## a-SiO$_2$ with CH$_3$ bonded to surface Si at 4.1 groups/nm², O atom (in C2H4O; bonded to C, and to Si of the surface) of reacted MeCHO (turned into C3H7O (with CH3 from the slab, on Si)), coverage 0.69 per nm²
r²SCAN ΔSCF on r²SCAN+rVV10 geometries results
remark: its lab check passed, but had no case like this; one small patch, and a learned potential made the glass; other products may be lower
BE(O 1s) relative to E$_{vac}$ of the surface prior to adsorption (single-line experimental calibration): 536.80 eV
XPS chemical shift of O 1s from the substrate component: -0.53 eV
initial-state O 1s chemical shift referenced to the substrate signal: -0.47 eV
final-state component of the O 1s CLS (referenced to the substrate line): -0.06 eV